Computed values

DFT-LDA predicts that CoIr2Mo [Amm2] (remark: doubtful: it includes the strain energy of another functional's geometry) has a ΔEf of -0.26 eV per atom.
r²SCAN predicts that Cr3Co7 [C2/m] (remark: doubtful: a missing or small moment may come from starting with too little spin, or none) has a ΔEf of 0.33 eV per atom.
vdW-DF-C09 predicts that Pd3AuSn6 [R-3m] (remark: doubtful: it includes the strain energy of another functional's geometry) has a ΔEf of -0.36 eV per atom.
DFT-LDA predicts that CoLa2O4 [Cmce] (remark: doubtful: it includes the strain energy of another functional's geometry) has a ΔEf of -2.88 eV per atom.
PET-MAD-S 1.6 (machine-learned potential) predicts that RuVTa6 [I4/mmm] has a ΔEf of -0.16 eV per atom.
GGA-PBEsol gives MgBi2O4 [C2/m] a ΔEf of -1.53 eV per atom.
WC gives GaTaZrC [P-3m1] (remark: doubtful: it includes the strain energy of another functional's geometry) a ΔEf of -0.69 eV per atom.
SCAN predicts that Sn2SiGe2 [R3m] (remark: doubtful: it includes the strain energy of another functional's geometry) has a ΔEf of 0.13 eV per atom.
rev-vdW-DF2 predicts that V3TiS2Se4Te2 [P3m1] has a ΔEf of -0.72 eV per atom.
MACE-MPA-0 (machine-learned potential) predicts that Mn2Hg2SeTe3 [P3m1] has a ΔEf of -0.17 eV per atom.
GGA-PBEsol predicts that CdAu2SiSeTe3 [P1] has a ΔEf of -0.06 eV per atom.
r²SCAN gives Sc2YLaO6 [P4/mmm] a ΔEf of -3.54 eV per atom.
r²SCAN predicts that Rh2USi2 [I4/mmm] has a ΔEf of -0.98 eV per atom.
r2SCAN+rVV10 gives Li2PbSnS2Se2 [P2] (P2 order with 44% unlike pairs) (remark: doubtful: it includes the strain energy of another functional's geometry) a ΔEf of -0.93 eV per atom.
r²SCAN predicts that In6AlP2Sb5 [R3m] has a ΔEf of -0.24 eV per atom.
MACE-MPA-0+D3(BJ) (machine-learned potential) gives Bi6S2Te7 [C2/m] a ΔEf of -0.28 eV per atom.
HSE gives InHgCsCl6 [P312] a ΔEf of -1.27 eV per atom.
r²SCAN predicts that BiPt4Ag4 [I4/mmm] has a ΔEf of 0.03 eV per atom.
SCAN predicts that SnBa3O4 [Amm2] has a ΔEf of -2.52 eV per atom.
GGA-PBEsol gives Lu2SbTe [Fd-3m] a ΔEf of -1.11 eV per atom.
SCAN predicts that PdPtGe2Si2 [R-3m] (remark: doubtful: it includes the strain energy of another functional's geometry) has a ΔEf of -0.34 eV per atom.
r²SCAN gives Cu2AgCo2 [I4mm] a ΔEf of 0.15 eV per atom.
LAK gives ScZrC4 [P6/mmm] (remark: doubtful: it includes the strain energy of another functional's geometry) a ΔEf of 0.73 eV per atom.
GGA-PBEsol predicts that CrV2Si6 [C222] has a ΔEf of -0.54 eV per atom.
HSE predicts that MgAu2F8 [I422] has a ΔEf of -1.71 eV per atom.
r²SCAN predicts that Ga2Ru3Ti5 [P3m1] has a ΔEf of -0.25 eV per atom.
GGA-PBEsol predicts that Sc3Ca5 [Cmmm] has a ΔEf of 0.26 eV per atom.
GGA-PBEsol predicts that NbTi2O6 [P312] has a ΔEf of -2.92 eV per atom.
GGA-PBEsol gives MoSrF6 [R-3m] a ΔEf of -2.97 eV per atom.
r²SCAN predicts that In2Cu2Sn3 [I4/mmm] has a ΔEf of 0.19 eV per atom.
GGA-PBEsol predicts that Ta3Co4Al [P4/mmm] has a ΔEf of -0.32 eV per atom.
GGA-PBEsol predicts that Bi2MgBa [I4/mmm] has a ΔEf of -0.69 eV per atom.